Computed values

At the LAK level, ordered HfS₀.₂₅Se₁.₇₅ (Cm) (+2.4% equibiaxial strain in (100)) shows a calculated smallest direct gap of 0.970 eV.

At the rev-vdW-DF2 level, β-SnSe (Cmcm) (-0.8% biaxial strain in the (010) plane) (remark: doubtful) shows a calculated smallest direct gap of 0.578 eV. Measurements on unstrained SnSe (Pnma) find a smallest direct gap of 1.3 eV.

At the HSE06@PBE level, ZnSnF6 (Pm) shows a calculated smallest direct gap of 4.087 eV.

At the GW (G0W0@PBE) level, AlGa₂P₂As (P3m1) (keeping the In₂AlP₂As lattice) shows a calculated smallest direct gap of 0.533 eV.

At the GLLB-SC level, ordered Ga₀.₅Al₀.₅N (P3m1) (-1.6% equibiaxial strain in (101̄0)) shows a calculated smallest direct gap of 4.308 eV.

According to HSE06@PBE, epsilon-Bi2O3 (Pccn) (-0.5% biaxial strain in the (100) plane) has a calculated smallest direct gap of 3.300 eV. When unstrained Bi2O3 (β, tetragonal, P-421c) is measured, the band gap is 2.58 eV.

At the WC level, AlBi₃O₆ (R3) (-3% equibiaxial strain in (0001)) shows a calculated smallest direct gap of 2.617 eV.

At the DFT-PBE level, ordered Sr₀.₅Ca₀.₅SnO₃ (Imm2) (keeping the SrCaRu₂O₆ lattice) shows a calculated smallest direct gap of 2.665 eV.

At the DFT-PBEsol level, Mg2Cd4ZnSe7 (R3m) (+1% uniaxial strain along [0001]) shows a calculated smallest direct gap of 0.818 eV.

According to PBEsol+SOC, a 2D sheet of AlBAs₂ has a calculated smallest direct gap of 1.551 eV.

At the GW (G0W0@PBE) level, rock-salt RbCl (Fm3̄m) (pressure: 1.5 GPa) shows a calculated smallest direct gap of 8.027 eV. As measured, RbCl (rock salt, Fm-3m) at ambient pressure has a band gap of 8.5 eV (mostly low-temperature values).

According to GLLB-SC, WMoTe4 (P-3m1) (+1.6% biaxial strain in the (0001) plane, other dimensions held) has a calculated smallest direct gap of 1.066 eV.